DFT results

LDA (VWN) gives tetragonal Ti3Mn2Fe [#123] ((001)-plane biaxial strain: +1.5%) a density of states within about 0.2 eV of the Fermi level of 0.935 states/eV per atom and a largest spin moment on one atom of 0.000 μB.